We ran TASK on a (100)-oriented surface of Al₃AsSb₂ [I-4m2, tetragonal] (slab thickness = 8.5 Å) and found that its valence band maximum below the vacuum level is 5.2 eV.